{"formula": "wurtzite gallium nitride", "sg": "P6_3mc, No. 186", "case": "point defect F_N, charge 0, atom: Ga with 3 N at 1.99 to 2.06 Å, 2.8 Å from the defect", "xc": "r²SCAN", "ground-state Bader charge of Ga [e]": 0.99, "change in Ga Bader charge relative to the perfect crystal [e]": -0.62}
{"formula": "InGaZnO4", "sg": "P2/m", "case": "Mg on Zn's site next to interstitial O, Ga and Zn ordered in rows, charge -2, atom: Ga with 5 O at 1.87 to 1.99 Å, 1.9 Å from the defect", "xc": "r²SCAN", "ground-state Bader charge of Ga [e]": 1.91, "change in Ga Bader charge relative to the perfect crystal [e]": -0.02}